First-principles data

PdNiSi2 (Pmm2) | r2SCAN | calculated band gap: 0.0 eV